a-InGaZnO4 (low density, 5.53 g/cc), Ga atom (bonded to 4 O; 3.36 Å from the defect) at interstitial H (charge -1; as H on metal; nearest metals Zn at 1.7 Å, In at 1.9 Å, Ga at 3.1 Å, Ga at 3.4 Å and Zn at 3.4 Å); r²SCAN (remark: such values missed their lab check; a learned potential made the glass; usually not the lowest form at this charge; the sign means little, as η is near 1); quadrupole interaction constant C_Q of the ⁷¹Ga nucleus: -17.6 MHz; asymmetry parameter η of the electric field gradient tensor: 0.91